At the r2SCAN+D3(BJ) level, a sheet of In3GaSe3S (Pm) (1 layer) shows an orientationally averaged effective hole mass (harmonic average) of 3.741 m₀.
According to r2SCAN-L, InAl4BP6 (Cm) has an orientationally averaged effective hole mass (harmonic average) of 0.357 m₀.
According to optB88-vdW, PbBiSbO6 (P312) has an orientationally averaged effective hole mass (harmonic average) of 0.782 m₀, a modulus of rigidity (Hill average) of 35.66 GPa, a VRH-averaged elastic modulus E of 93.93 GPa, a highest Gamma-point phonon wavenumber of the calculated cell of 555.5 1/cm, a PbSb2O6–PbBi2O6 mixing energy (P-31m endmembers as reference) of 4.824 meV per atom and a ν_VRH of 0.317.
According to MGGAC, an isolated sheet of PoHgSe2 (C2/m) (N = 4 layers) has an orientationally averaged effective hole mass (harmonic average) of 0.492 m₀.
According to revTPSS, SnPbHgO2Cl2 (Cm) has an orientationally averaged effective hole mass (harmonic average) of 1.200 m₀.
At the r2SCAN+D3(BJ) level, a sheet of GeAs2 (Pbam) (1 layer) shows an orientationally averaged effective hole mass (harmonic average) of 0.592 m₀.
At the DFT (r2SCAN) level, Be3HgTe2S2 (Cmm2) shows an orientationally averaged effective hole mass (harmonic average) of 0.265 m₀, a modulus of rigidity (Hill average) of 32.33 GPa, a VRH-averaged elastic modulus E of 83.16 GPa, a Be3HgTe4–Be3HgS4 mixing energy (P-43m endmembers as reference) of 78.84 meV per atom, a ν_VRH of 0.286 and a polycrystalline longitudinal sound velocity of 4.478 km/s.
At the MS1 level, Nb2O5 (P21/m) (remark: doubtful) shows an orientationally averaged effective hole mass (harmonic average) of 3.475 m₀.
According to DFT (r2SCAN), TiP2O6F2 (P-3m1) (remark: doubtful) has an orientationally averaged effective hole mass (harmonic average) of 1.940 m₀.
At the DFT-PBEsol level, Rb4RhO4 (C2/m) (remark: doubtful) shows an orientationally averaged effective hole mass (harmonic average) of 5.607 m₀.
At the MS0 level, BaSiTe3 (P-1) (remark: doubtful) shows an orientationally averaged effective hole mass (harmonic average) of 0.940 m₀.
At the DFT (r2SCAN) level, BaSn2Te3 (C2/c) (remark: doubtful) shows an orientationally averaged effective hole mass (harmonic average) of 0.306 m₀.
At the DFT (r2SCAN) level, ordered AlP0.2Sb0.8 (R3m) shows an orientationally averaged effective hole mass (harmonic average) of 0.231 m₀.
At the TASK level, an isolated sheet of ordered SnPtS0.5Se3.5 (Cm) (1L) shows an orientationally averaged effective hole mass (harmonic average) of 0.452 m₀.
At the rev-vdW-DF2 level, magnesium orthogermanate (Fddd) shows an orientationally averaged effective hole mass (harmonic average) of 1.518 m₀.
According to rev-vdW-DF2, BiSb5Se4S2Te3 (P1) has an orientationally averaged effective hole mass (harmonic average) of 0.219 m₀ and a Bi6Se4S2Te3–Sb6Se4S2Te3 mixing energy (P-1 endmembers as reference) of -0.213 meV per atom.
At the r2SCAN+rVV10 level, Mo3SeS3Te2 (Cm) shows an orientationally averaged effective hole mass (harmonic average) of 0.935 m₀, a modulus of rigidity (Hill average) of 35.41 GPa, a VRH-averaged elastic modulus E of 86.12 GPa, a Mo3S4Te2–Mo3Se4Te2 mixing energy (Cm endmembers as reference) of 9.611 meV per atom and a ν_VRH of 0.216.
At the DFT-PBEsol level, ordered Cs0.5K0.5NaSe (P4mm) shows an orientationally averaged effective hole mass (harmonic average) of 1.099 m₀.
At the DFT-PBEsol level, ordered CsMg0.5Cd0.5Sb0.25As0.75 (Fmm2) shows an orientationally averaged effective hole mass (harmonic average) of 0.443 m₀, a modulus of rigidity (Hill average) of 14.09 GPa, a VRH-averaged elastic modulus E of 34.27 GPa, a highest Gamma-point phonon wavenumber of the calculated cell of 244.6 1/cm, a Cs2MgCdAs2–Cs2MgCdSb2 mixing energy (P-4m2 endmembers as reference) of 8.417 meV per atom and a ν_VRH of 0.216.
At the DFT (LDA) level, ordered Mg0.2Cd0.8S (R3m) shows an orientationally averaged effective hole mass (harmonic average) of 0.356 m₀.
According to DFT (LDA), an isolated sheet of germanium(II) oxide (Pca2_1) (N = 2 layers) has an orientationally averaged effective hole mass (harmonic average) of 2.522 m₀.
At the DFT-PBEsol level, ordered CdGa4P4Se0.5S0.5 (Pm) shows an orientationally averaged effective hole mass (harmonic average) of 0.215 m₀ and a CdGa4P4S–CdGa4P4Se mixing energy (R3m endmembers as reference) of 0.220 meV per atom.
At the vdW-DF level, caesium hexafluorobromate (R-3m) (remark: doubtful) shows an orientationally averaged effective hole mass (harmonic average) of 3.863 m₀.
At the SCAN+rVV10 level, ordered AtBr2.5Cl0.5 (Cm) shows an orientationally averaged effective hole mass (harmonic average) of 1.330 m₀ and an AtCl3–AtBr3 mixing energy (Cmc21 endmembers as reference) of -2.369 meV per atom.
According to DFT-PBEsol, NaAg2Cl3 (I4/mmm) has an orientationally averaged effective hole mass (harmonic average) of 0.701 m₀, a modulus of rigidity (Hill average) of 11.38 GPa, a VRH-averaged elastic modulus E of 31.48 GPa, a stiffness matrix element C11 of 56.85 GPa and a stiffness matrix element C12 of 41.53 GPa.
At the rVV10 level, an isolated sheet of indium monosulfide (R-3m) (N = 3 layers) shows an orientationally averaged effective hole mass (harmonic average) of 2.656 m₀.
At the DFT (r2SCAN) level, Cs2PbZn2S4 (C2/m) shows an orientationally averaged effective hole mass (harmonic average) of 1.191 m₀.
According to DFT (r2SCAN), CsRbHOCl (Cm) has an orientationally averaged effective hole mass (harmonic average) of 2.382 m₀.
According to DFT-PBEsol, ordered Ba0.25Sr0.75Se0.75Te0.25 (Immm) has an orientationally averaged effective hole mass (harmonic average) of 0.371 m₀, a modulus of rigidity (Hill average) of 24.92 GPa, a VRH-averaged elastic modulus E of 62.18 GPa, a highest Gamma-point phonon wavenumber of the calculated cell of 162.0 1/cm, a Ba4Se3Te–Sr4Se3Te mixing energy (I4/mmm endmembers as reference) of 22.31 meV per atom and a ν_VRH of 0.248.
According to hybrid DFT (HSE06), Ca4NiS6 (R-3c) has an orientationally averaged effective hole mass (harmonic average) of 0.570 m₀.
According to DFT-PBEsol, ordered Cs2SeTe1.5S0.5 (P1) (remark: doubtful) has an orientationally averaged effective hole mass (harmonic average) of 1.556 m₀.
According to DFT (r2SCAN), TaNbSnO6 (Cm) (remark: doubtful) has an orientationally averaged effective hole mass (harmonic average) of 2.057 m₀.